First-principles data

At the r²SCAN+rVV10 level, the reaction GeH4(g) + Cl* → H* + GeH3Cl(g) (exchange with a surface group; the two bonds swap partners) at a surface Ge atom on Cl-passivated Ge(110) (periodic surface cell, 1.36 nm²) (remark: includes the strain of a crowded layer) shows a H–Ge distance for the bond formed in the reaction, in the product of 1.52 angstrom.